DFT results

formula & symmetry & system & method & remark & result \\
\hline
Y$_2$InGa$_3$N$_6$ & P31m & biaxially strained by -2% in the (0001) plane & PET-MAD-S 1.6 (machine-learned potential) & - & strain energy 7.746 meV per atom; average in-plane normal stress (+ tensile, − compressive) -4.547 GPa \\
K$_2$SbNbO$_6$ & P4/mmm & biaxially strained by -1.6% in the (001) plane & PET-OMAD-S (machine-learned potential) & - & strain energy 8.620 meV per atom; average in-plane normal stress (+ tensile, − compressive) -7.084 GPa \\
NaCuO & I4/mmm & biaxially strained by -4.5% in the (100) plane & SevenNet-l3i5 (machine-learned potential) & - & strain energy 15.15 meV per atom; average in-plane normal stress (+ tensile, − compressive) -3.700 GPa \\
14H-SiC & - & (0001) biaxial strain, ε$_∥$ = +3%, ε$_⊥$ = 0 & DFT-PBE & doubtful & strain energy 30.86 meV per atom \\
Ba$_2$SrTi$_3$O$_9$ & Cmmm & -1.2% uniaxial deformation along [100] & MACE-MPA-0 (machine-learned potential) & - & strain energy 1.607 meV per atom; uniaxial tensile stress (negative in compression) -3.371 GPa \\
ScAlO$_3$ & R32 & (10$\bar{1}$0) biaxial strain, ε$_∥$ = +1.5%, ε$_⊥$ = 0 & PET-OMAD-S (machine-learned potential) & - & strain energy 6.384 meV per atom; average in-plane normal stress (+ tensile, − compressive) 6.566 GPa \\
ordered Ga$_{0.75}$Al$_{0.25}$N & R$\bar{3}$m & biaxially strained by -0.75% in the (0001) plane & GFN1-xTB (tight binding) & - & strain energy 0.850 meV per atom; average in-plane normal stress (+ tensile, − compressive) -1.736 GPa \\
Zn2SeTe & P3m1 & +1.5% biaxial strain in the (11-20) plane & DFT (LDA) & - & strain energy 3.899 meV per atom; average in-plane normal stress (+ tensile, − compressive) 1.681 GPa \\
RbYCdN2 & P222 & +2.4% biaxial strain in the (100) plane & DFT-PBEsol & - & strain energy 7.541 meV per atom; average in-plane normal stress (+ tensile, − compressive) 2.073 GPa \\
SnPtS$_4$ & C2/m & biaxially strained by -1% in the (100) plane & MACE-MPA-0+D3(BJ) (machine-learned potential) & - & strain energy 2.205 meV per atom; average in-plane normal stress (+ tensile, − compressive) -1.706 GPa \\
FeCd$_{13}$ & C2/m & -1.5% uniaxial deformation along [010] & DFT-PBEsol & doubtful & strain energy 0.525 meV per atom \\
TaMn$_2$ Laves phase & - & (10$\bar{1}$0) biaxial strain, ε$_∥$ = -3%, ε$_⊥$ = 0 & MACE-MPA-0 (machine-learned potential) & - & strain energy 37.89 meV per atom; average in-plane normal stress (+ tensile, − compressive) -17.16 GPa \\
Ag5FCl4 & I4/mmm & +1% biaxial strain in the (100) plane & DFT-PBEsol & - & strain energy 0.575 meV per atom; average in-plane normal stress (+ tensile, − compressive) 0.489 GPa \\
NaMgSb & P4/nmm & -3.6% biaxial strain in the (001) plane & DFT-PBE & - & strain energy 15.68 meV per atom; average in-plane normal stress (+ tensile, − compressive) -2.581 GPa \\
ordered GaAs$_{0.5}$Sb$_{0.5}$ & P3m1 & biaxially strained by +3% in the (0001) plane & DFT-PBE & - & strain energy 16.83 meV per atom; average in-plane normal stress (+ tensile, − compressive) 3.132 GPa \\
BC$_2$N & P222$_1$ & biaxially strained by -0.8% in the (010) plane & PET-MAD-S 1.6 (machine-learned potential) & - & strain energy 2.167 meV per atom; average in-plane normal stress (+ tensile, − compressive) -7.484 GPa \\